Computed values

Q: What does r2SCAN+rVV10 give for Ba2Pd4Bi3As (P-4m2)?
A: The 400–700 nm absorption cross section per volume of a sphere in water in the small-particle limit is 26 μm²/μm³ and the 700–1350 nm absorption cross section per volume of a sphere in water in the small-particle limit is 7.0 μm²/μm³.